Calculated properties

* initially bare CoSi2(111), ending in a Si-Co-Si trilayer, after adsorbing 12.8 S per nm², 1.10 nm² cell: r²SCAN+rVV10 (remark: a rebuilt layer, which a real surface needn't reach; from a provisional projection) average Co-Si back-bond ICOHP before surface modification (bonds that stay intact, surface Co that receives 2 added S) -1.96 eV, mean ICOHP of remaining cobalt–silicon back bonds after the modification at surface Co attached to 2 added S -1.85 eV
* initially bare Si(111), with adatoms and rest atoms (2×2), after adsorbing 5.9 HF per nm², 1.53 nm² cell: r²SCAN+rVV10 (remark: a rebuilt layer, which a real surface needn't reach; from a provisional projection) avg. ICOHP (Si–Si back bonds, intact), before modification, surface Si binding 1 added H -5.18 eV, final-state average ICOHP of the unbroken back bonds to Si of surface Si atoms having 1 added H neighbors -5.56 eV
* (10-10) face of β-Si₃N₄, initially adsorbate-free, following HBr uptake of 4.5 molecules/nm², 1.32 nm² supercell: r²SCAN+rVV10 (remark: a rebuilt layer, which a real surface needn't reach; from a provisional projection) average N-Si back-bond ICOHP before surface modification (bonds that stay intact, surface N that receives 1 added H) -10.63 eV, mean ICOHP of remaining nitrogen–silicon back bonds after the modification at surface N attached to 1 added H -8.46 eV